(11-20) ordered Ga0.75Al0.25N surface in P3m1, no. 156, 6.4 Å film; WC; computed energy band gap 2.0 eV [observed: Ga0.75Al0.25N (alloy, amorphous): optical gap 4.1 eV (film, from transmission cutoff near 300 nm, UV-visible transmission)]